DFT results

ScBiSbInO6 (space group R3), at 2 GPa by PBEsol (remark: without LO-TO splitting) -> highest zone-center phonon frequency 651 cm-1
rhombohedral LuH2Cl (space group R-3m) by rVV10 (remark: without LO-TO splitting) -> highest zone-center phonon frequency 1335 cm-1